First-principles data

According to DFT-PBEsol, bismuth incorporated on the zinc sublattice (Bi_Zn) (site 3 of 3) in Mg2Te5Zn3 in #8 (1-in-9 replacement) (remark: doubtful) has a substitution energy of 1.98 eV. At the DFT-r2SCAN level, phosphorus incorporated on the selenium sublattice (P_Se) in Cu3SSe2 in #63 (1-in-12 replacement) (remark: doubtful: it includes the strain energy of another functional's geometry) shows a substitution energy of 0.37 eV. According to PET-OMAD-S (machine-learned potential), Ga substituting for Si (next to 3 Ge, 3 Mo, 2 Si and 2 W) in WMo3Ge4Si4 in P4mm (1 in 8) has a substitution energy of 0.54 eV. At the DFT-PBEsol level, manganese incorporated on the ruthenium sublattice (Mn_Ru) in Al2Ru in #139 (1-in-9 replacement) (remark: doubtful: it includes the strain energy of another functional's geometry) shows a substitution energy of 1.27 eV. At the DFT-PBEsol level, molybdenum incorporated on the chromium sublattice (Mo_Cr) in L21 AlCo2Cr (1-in-8 replacement) shows a substitution energy of -0.08 eV. According to DFT-PBE, nitrogen incorporated on the oxygen sublattice (N_O) (site 2 of 4) in O4TaY in #4 (1-in-16 replacement) has a substitution energy of 5.05 eV. At the DFT-PBE level, carbon incorporated on the boron sublattice (C_B) (site 2 of 2) in B4NbSc in #47 (1-in-16 replacement) shows a substitution energy of 1.44 eV. According to DFT-PBEsol, oxygen incorporated on the carbon sublattice (O_C) (next to 2 Ta and 4 W) in C4TaW3 in #25 (1-in-16 replacement) has a substitution energy of -3.19 eV. At the DFT (LDA) level, antimony incorporated on the selenium sublattice (Sb_Se) in CuS3Sc2Se in #187 (1-in-4 replacement) (remark: doubtful: it includes the strain energy of another functional's geometry) shows a substitution energy of 2.71 eV. According to DFT-PBEsol, aluminum incorporated on the zinc sublattice (Al_Zn) in GaO4YZn in #160 (1-in-4 replacement) has a substitution energy of -2.32 eV. According to DFT-PBE, lanthanum incorporated on the iron sublattice (La_Fe) in rhombohedral BiFeO3 in #161 (1-in-6 replacement) (remark: doubtful) has a substitution energy of -3.85 eV. At the optB88-vdW level, As substituting for S in Pb3S2Se in P-3m1 (1 in 8) (remark: doubtful) shows a substitution energy of 1.97 eV.